PBEsol predicts that Sc2PdAg (Immm) has a D(E) averaged from about 0.4 eV below to about 0.4 eV above E_F of 0.833 states/eV per atom.
HISS predicts that AuCu3O2 (P2) has a theoretical lowest direct bandgap of 2.521 eV and a hole effective mass m_h* harmonically averaged over directions of 0.458 m_e.
r²SCAN predicts that orthorhombic TiZrGe (Ima2) (keeping the TiNbGe lattice) has an average nearest-neighbour interatomic distance of 2.633 Å and an average distance from the Zr site to its 5 nearest neighbors of 2.699 Å.
evGW@r2SCAN gives orthorhombic ordered Ga0.75Al0.25Sb0.5As0.5 (Pmm2) a theoretical lowest direct bandgap of 1.044 eV.